Calculated properties

r²SCAN+rVV10, for the best-conducting or the mean polarisation run on orthorhombic La4As3S in #65 finished: lowest plasmon energy ħω_p (highest-conductivity or averaged polarization) = 1.05 eV
r²SCAN, for the best-conducting or the mean polarisation run on tetragonal Ga7Cu2Ir in #128 (remark: above a zero of ε1 at 1.69 eV that is too damped to count) finished: lowest plasmon energy ħω_p (highest-conductivity or averaged polarization) = 15.05 eV
r²SCAN, for the best-conducting or the mean polarisation run on Sc3Hf2N4 in P-3m1 (remark: above a zero of ε1 at 0.43 eV that is too damped to count) finished: lowest plasmon energy ħω_p (highest-conductivity or averaged polarization) = 14.50 eV
r²SCAN, for the best-conducting or the mean polarisation run on orthorhombic RuCuO4 in #65 (remark: above a zero of ε1 at 1.71 eV that is too damped to count) finished: lowest plasmon energy ħω_p (highest-conductivity or averaged polarization) = 4.47 eV
r²SCAN+rVV10, for the best-conducting or the mean polarisation run on rhombohedral Ti5CN4 in #166 (remark: above a zero of ε1 at 2.25 eV that is too damped to count) finished: lowest plasmon energy ħω_p (highest-conductivity or averaged polarization) = 12.61 eV
PBEsol, for the best-conducting or the mean polarisation run on BaBiO3 in Pm-3m, wavelength: 633, thickness: 10 finished: lowest plasmon energy ħω_p (highest-conductivity or averaged polarization) = 1.66 eV, photon energy at which the interband ε2 reaches 1 for the best-conducting or the mean polarization = 2.38 eV
r²SCAN, for the best-conducting or the mean polarisation run on orthorhombic GaY3O in #63 (remark: above a zero of ε1 at 4.34 eV that is too damped to count) finished: lowest plasmon energy ħω_p (highest-conductivity or averaged polarization) = 13.54 eV
PBEsol, for the best-conducting or the mean polarisation run on tetragonal Hf4MgN5 in #87, wavelength: 633, thickness: 10 finished: lowest plasmon energy ħω_p (highest-conductivity or averaged polarization) = 2.82 eV
r²SCAN, for the best-conducting or the mean polarisation run on cubic Os2TaTi in #225, wavelength: 633, thickness: 10 (remark: above a zero of ε1 at 1.09 eV that is too damped to count) finished: lowest plasmon energy ħω_p (highest-conductivity or averaged polarization) = 15.90 eV
r²SCAN, for the best-conducting or the mean polarisation run on SnNb2C MAX phase in #194 (remark: above a zero of ε1 at 2.01 eV that is too damped to count) finished: lowest plasmon energy ħω_p (highest-conductivity or averaged polarization) = 18.49 eV
r²SCAN, for the best-conducting or the mean polarisation run on cubic PbOsSc2 in #225 (remark: above a zero of ε1 at 0.74 eV that is too damped to count) finished: lowest plasmon energy ħω_p (highest-conductivity or averaged polarization) = 12.96 eV
r²SCAN+rVV10, for the best-conducting or the mean polarisation run on tetragonal TiScAs in #129 (remark: above a zero of ε1 at 0.84 eV that is too damped to count) finished: lowest plasmon energy ħω_p (highest-conductivity or averaged polarization) = 17.93 eV
r²SCAN, for the best-conducting or the mean polarisation run on Hf4C3 in C2/m, wavelength: 633, thickness: 10 (remark: above a zero of ε1 at 1.07 eV that is too damped to count) finished: lowest plasmon energy ħω_p (highest-conductivity or averaged polarization) = 17.91 eV
r²SCAN+rVV10, for the best-conducting or the mean polarisation run on Ho5Pt2Bi in I4/mcm (remark: above a zero of ε1 at 2.36 eV that is too damped to count) finished: lowest plasmon energy ħω_p (highest-conductivity or averaged polarization) = 13.48 eV
r²SCAN, for the best-conducting or the mean polarisation run on rhombohedral Bi3GeSe6 in #146 (remark: above a zero of ε1 at 0.34 eV that is too damped to count) finished: lowest plasmon energy ħω_p (highest-conductivity or averaged polarization) = 17.31 eV
r²SCAN+rVV10, for the best-conducting or the mean polarisation run on orthorhombic CuS finished: lowest plasmon energy ħω_p (highest-conductivity or averaged polarization) = 1.82 eV